Within r2SCAN+rVV10, a EuRbAsSe3(100) slab (#14) is found to have a surface energy per unit area of 0.3 J m⁻².
Within r²SCAN, inverse perovskite PbYb3O is found to have a magnetic moment of 0.0 μB per atom.
Sr5In2Al3Sn (P-6m2) was studied in r²SCAN, where its calculated bandgap energy equals 0.0 eV.
In experiments on Y5Si3 (P63/mcm), the work function is 3.5 eV. The (10-12) surface of Y5Si3 (P63/mcm) was studied in r2SCAN+rVV10, where its work function equals 3.5 eV.
Within r²SCAN, KNd2NbO6 (C2/m) is found to have a heat of formation of -3.2 eV/atom.
Hg7SrRb16F32 (#123) was studied in r²SCAN, where its ρ equals 4.94 g cm⁻³, its formation energy ΔE_cp relative to the most competing phases equals 16 meV atom⁻¹ and its energy of cohesion equals 3.31 eV/atom.
Sr2PoO (#166) was studied in HSE06, where its calculated minimum direct band gap equals 1.08 eV.
Within QSGW, ZnPo (#216) is found to have a calculated bandgap energy of 0.8 eV.